DFT results

Task: estimate the PET-OMat-S (machine-learned potential) result for InLaS2 in R-3m, no. 166 (-3% equibiaxial strain in (0001)).
Answer: E_strain 12.21 meV/atom and avg. in-plane stress (+ = tension) -2.273 GPa

Q: What does optPBE-vdW give for PdNb5 in Cmmm, no. 65?
A: The average DOS within approximately ±0.2 eV of the Fermi level is 0.887 states/eV per atom.

Q: What does PBEsol+DMFT give for Al4CoGd2Si2 in I4/mmm, no. 139 (remark: 4f levels left out)?
A: The calculated energy band gap is 0.0 eV.

Q: What does r2SCAN give for Al6NbTi in Cmme, no. 67?
A: The longest Al–X distance (X = first-shell neighbor) is 2.882 Å.

Task: estimate the r2SCAN+rVV10 result for C4H15B11Br6Ge in P-1, no. 2.
Answer: conduction-band effective mass 0.96 m_0

Q: What does PBEsol give for PbZnKCs in Ama2, no. 40?
A: The atomic volume is 40 Å3/atom.

Q: What does GLLB-SC give for TiS3 in P21/m, no. 11 ([010], [001] shear strain component = +4.5%)?
A: The conduction-band effective mass is 0.76 m_0.

Task: estimate the HSE12 result for SbOBr in P4/nmm, no. 129 (+3% equibiaxial strain in (001)).
Answer: calculated energy band gap 2.4 eV

Task: estimate the r2SCAN result for C2H7N3O2 in P-1, no. 2.
Answer: m_h* (harmonic average over directions) 3.831 m_0

Task: estimate the PBEsol+DMFT result for MnScGe in Pnma, no. 62.
Answer: largest long-lived d-shell local moment in the paramagnetic state 2.372 Bohr magnetons and largest instantaneous d-shell magnetic moment 2.913 Bohr magnetons

Q: What does r2SCAN give for Sn2Ni2SrBa in Cm, no. 8 (-0.75% equibiaxial strain in (001))?
A: The longest Ba–X distance (X = first-shell neighbor) is 2.973 Å and the ε_⊥ (normal to the (001) plane) is 0.593 %.

Q: What does HSE06 give for ZrNiSi in P-62m (on the lattice of ZrRuSi)?
A: The average DOS within approximately ±0.2 eV of the Fermi level is 0.202 states/eV per atom.

Q: What does PET-OMAD-S (machine-learned potential) give for V4W2NbTa2 in C2/m, no. 12?
A: The modulus of rigidity (Hill average) is 41.94 GPa, the polycrystalline Young's modulus (Hill) is 117.2 GPa, the ν (Hill average) is 0.398, the v_L (polycrystal) is 4.446 km/s, the polycrystalline shear wave velocity is 1.833 km/s and the Debye temperature from elastic constants is 249.4 K.

Task: estimate the WC result for Cu2Cr2SbS6 in C2/m, no. 12 (spin-parallel state).
Answer: net spin moment 0.5 Bohr magnetons per atom

Task: estimate the HSE06 result for TaCs2OI5 in I4mm, no. 107.
Answer: calculated energy band gap 2.0 eV

Q: What does PBEsol give for ordered HgSe0.6Te0.4 in Imm2, no. 44?
A: The atomic volume is 31 Å3/atom.

Task: estimate the RPA@r2SCAN result for CoCl2 in Fm-3m (remark: not the ground state).
Answer: ΔE relative to R-3m 368.5 meV/atom

Q: What does MACE-MPA-0 (machine-learned potential) give for TlRbSn2O3 in R-3m?
A: The formation energy from the elements is -1.3 eV per atom.

Q: What does r2SCAN give for BaNi2Si in P63/mmc?
A: The average DOS within approximately ±0.2 eV of the Fermi level is 0.702 states/eV per atom, the modulus of rigidity (Hill average) is 30.47 GPa, the polycrystalline Young's modulus (Hill) is 81.23 GPa, the single-crystal elastic constant C11 is 173.5 GPa, the single-crystal elastic constant C12 is 67.75 GPa and the single-crystal elastic constant C13 is 34.71 GPa.

Task: estimate the mBEEF result for Mn3CrMo4 in P4/mmm, no. 123 (+2% equibiaxial strain in (001)) (remark: doubtful).
Answer: net spin moment 0.6 Bohr magnetons per atom

Q: What does r2SCAN+D3(BJ) give for C7H6N2 in P21, no. 4 (at 1.5 GPa) (remark: doubtful)?
A: The m_h* (harmonic average over directions) is 4.988 m_0.

Q: What does r2SCAN give for Zn2HgCdTe4 in Pm, no. 6 (+1.2% equibiaxial strain in (001))?
A: The conduction-band effective mass is 0.07 m_0.

Q: What does PBEsol+DMFT give for CoMn2S2O4 in Cm, no. 8 (+1.6% [010] uniaxial strain)?
A: The largest long-lived d-shell local moment in the paramagnetic state is 3.054 Bohr magnetons and the largest instantaneous d-shell magnetic moment is 3.265 Bohr magnetons.

Q: What does PBEsol0 give for GaAl3Mg2Te8 in C2, no. 5?
A: The calculated energy band gap is 3.1 eV.

Task: estimate the PBEsol result for KB2BiO6 in R-3, no. 148.
Answer: conduction-band effective mass 1.03 m_0

Q: What does rev-vdW-DF2 give for SnCl2 in P-3m1?
A: The formation energy from the elements is -1.1 eV per atom.
As measured, SnCl2 (Pnma) has a formation enthalpy of -325.1 kJ/mol (298 K).

Q: What does MS-PBEl give for CoU2S5 in C2/c, no. 15?
A: The net spin moment is 0.6 Bohr magnetons per atom.

Task: estimate the PBEsol result for Ta5C6 in Cmmm, no. 65 (constrained to the Ta5B6 lattice).
Answer: average DOS within approximately ±0.4 eV of the Fermi level 0.354 states/eV per atom

Q: What does HSE06 give for Sr2CuO2I in R-3m?
A: The atomic volume is 24 Å3/atom.

Task: estimate the PET-OMat-S (machine-learned potential) result for ZnSn4Se5 in R-3m.
Answer: lowest optical phonon frequency at Γ (imaginary shown as negative) -50.34 cm-1

Task: estimate the WC result for InZn2Sb2 in Fmm2, no. 42.
Answer: average DOS within approximately ±0.2 eV of the Fermi level 0.325 states/eV per atom

Q: What does HSE06 give for Tl2TeO2F4 in I4/m, no. 87?
A: The calculated energy band gap is 4.3 eV.